Compound  Space group  Case  Functional  Work function [eV]
UHf3N4  R-3m  (01-18) surface  DFT (r2SCAN)  2.22